## amorphous InGaZnO4 of low density (5.24 g/cm³), O atom (neighbours Ga at 1.84 Å (which has 4 O), Ga at 1.93 Å (5 O), In at 2.11 Å (5 O); 2.54 Å from the defect) at an O vacancy holding one H (charge +1; as H on metal; the missing O was bonded to 1 In, 1 Ga and 1 Zn; nearest metals Zn at 1.9 Å, In at 2.2 Å, Zn at 2.7 Å, Ga at 2.9 Å and In at 3.2 Å)
LAK ΔSCF on r2SCAN geometries results
remark: not checked against measurements; a learned potential made the glass; without the cell's charged background, about 0.2 eV higher per unit of positive charge
core-level O 1s binding-energy shift (relative to its element's mean in the defect-free film): 0.77 eV

## amorphous In2O3 (a-In2O3), O atom (neighbours In at 2.04 Å (which has 6 O), In at 2.05 Å (5 O), In at 2.09 Å (5 O); 2.89 Å from the defect) at an O vacancy holding one H (charge +1; as H on metal; the missing O was bonded to 4 In; nearest metals In at 1.8 Å, In at 2.6 Å, In at 2.6 Å, In at 3.6 Å and In at 3.6 Å)
LAK ΔSCF on r2SCAN geometries results
remark: not checked against measurements; a learned potential made the glass; includes a lasting rearrangement of the glass; without the cell's charged background, about 0.2 eV higher per unit of positive charge
core-level O 1s binding-energy shift (relative to its element's mean in the defect-free film): -0.40 eV

## amorphous In-Zn oxide (In:Zn = 1:2), O atom (of those within 4 Å) whose 1s level changes most at an O vacancy holding one H (charge +1)
HSE06 ΔSCF on r2SCAN geometries results
remark: not checked against measurements; a learned potential made the glass; without the cell's charged background, about 0.2 eV higher per unit of positive charge; some sites include a lasting rearrangement of the glass
core-level O 1s binding-energy shift (relative to its element's mean in the defect-free film, mean over 6 sites): 0.13 eV
core-level O 1s binding-energy shift (relative to its element's mean in the defect-free film, lowest of 6 sites): -0.20 eV
core-level O 1s binding-energy shift (relative to its element's mean in the defect-free film, highest of 6 sites): 0.47 eV

## hexagonal La2O3 with a bare (0001) surface, surface O atom (bonded to 3 La, and to Si of the adsorbate; 0.5 Å above the adsorbate-free surface's top heavy atom) beside the adsorbed product of the step SiMe3(NMe2) → SiMe3* + NMe2*, adsorbed at a surface density of 0.83 × 10¹⁴ per cm²
HSE06 ΔSCF on r2SCAN+rVV10 geometries results
remark: its lab check passed, but had no case like this; the substrate's O line converged slowly; the product may have lower forms; a little less sure, as it converged slowly
core-level O 1s binding-energy shift (relative to the substrate's own line): 2.09 eV

## monoclinic HfO2 (P21/c), Cd on Hf's site, charge -2, atom: O with 2 Hf at 1.97 to 2.05 Å and 1 Cd at 2.19 Å, 2.2 Å from the defect
r2SCAN ΔSCF results
remark: such values missed their lab check
core-level O 1s binding-energy shift (relative to the same site in the perfect crystal): -0.98 eV
core-level O 1s binding-energy shift (relative to the mean over O's sites in the perfect crystal): -1.23 eV
initial-state part of the O 1s shift (relative to the same site in the perfect crystal): -0.89 eV
final-state (screening) part of the O 1s shift (relative to the same site in the perfect crystal): -0.09 eV

## HfO2 layer on the (001) surface of silicon, O atom (bonded to 3 Hf at 2.01 to 2.13 Å; 0.1 Å from the defect's centre; 4.3 Å into the amorphous HfO2 from the interface) at an O vacancy (charge +2; 4.2 Å into the amorphous HfO2 from the interface) in a stack
r2SCAN ΔSCF on HSE06 geometries results
remark: atoms' shifts narrowly missed their lab check; one small model of the interface; includes a wider rearrangement of the stack; atoms move off their sites; the defect has rebonded away from its first site; not converged with the cell's size
core-level O 1s binding-energy shift (relative to the same atom without the defect): 0.43 eV

## wurtzite ZnO, substitutional tantalum impurity at the zinc site, charge +3, atom: O with 1 Ta at 1.90 Å and 3 Zn at 2.08 to 2.21 Å, 1.9 Å from the defect
r2SCAN ΔSCF results
remark: such values missed their lab check
core-level O 1s binding-energy shift (relative to the perfect crystal): 2.16 eV
initial-state part of the O 1s shift (relative to the perfect crystal): 2.20 eV
final-state (screening) part of the O 1s shift (relative to the perfect crystal): -0.04 eV

## HfO2/SiO2 on Si(001) (model 2), O atom (bonded to 2 Si at 1.61 to 1.64 Å with an angle of 178°; 2.5 Å into the amorphous SiO2 from the Si/SiO2 interface at the channel's upper face) in a stack
r2SCAN ΔSCF on HSE06 geometries results
remark: atoms' shifts narrowly missed their lab check; one small model of the interface
core-level O 1s binding-energy shift (relative to the mean line inside the amorphous SiO2 on the channel's upper face): -0.01 eV

## low quartz (SiO2), silicon vacancy defect, charge -4, atom: O with 1 Si at 1.54 Å, 1.7 Å from the defect
r2SCAN ΔSCF results
remark: such values missed their lab check; an unsure alignment
core-level O 1s binding-energy shift (relative to the perfect crystal): -6.75 eV
initial-state part of the O 1s shift (relative to the perfect crystal): -6.18 eV

## HfZrO4 (Pc), vacancy of O next to interstitial H, polar orthorhombic phase, Hf and Zr in alternate (001) planes, charge +1, on the O site with 2 Hf at 2.04 to 2.14 Å and 1 Zr at 2.17 Å, atom: O with 2 Hf at 2.10 to 2.31 Å and 2 Zr at 2.17 to 2.23 Å, 2.4 Å from the defect
PBEsol ΔSCF on r2SCAN geometries results
remark: such values missed their lab check; the H fills the vacancy
core-level O 1s binding-energy shift (relative to the same site in the perfect crystal): 0.26 eV
core-level O 1s binding-energy shift (relative to the mean over O's sites in the perfect crystal): 0.49 eV

## a-ZrO2/a-Al2O3 stack, O atom (bonded to 2 Al at 1.75 to 1.81 Å and 1 Zr at 2.11 Å; 2.2 Å from the defect's centre; 1.2 Å into the amorphous Al2O3 from the interface) at interstitial H (charge -1; 0.1 Å into the amorphous Al2O3 from the interface) in a stack
HSE06 ΔSCF results
remark: atoms' shifts narrowly missed their lab check; one small model of the interface; includes this model's interface dipole
core-level O 1s binding-energy shift (relative to the mean line inside the amorphous ZrO2 without the defect): 0.14 eV

## amorphous multicomponent oxide with In, Ga and Zn cations in a mole ratio of 5:1:6, O atom (of a hydroxyl; neighbours Zn at 2.03 Å (which has 4 O), Ga at 2.08 Å (5 O), In at 2.51 Å (5 O); H at 0.978 Å; 0.98 Å from the defect) at interstitial H (charge -1; as a hydroxyl; nearest metals Zn at 2.4 Å, Ga at 2.5 Å, Zn at 2.6 Å, In at 2.8 Å and In at 3.0 Å)
HSE06 ΔSCF on r2SCAN geometries results
remark: a learned potential made the glass; it may ionize in a larger cell; metals trap two of the electrons, and in HSE06 such forms are almost never as stable as charge +1; without the cell's charged background, about 0.2 eV higher per unit of positive charge
core-level O 1s binding-energy shift (relative to its element's mean in the defect-free film): 1.22 eV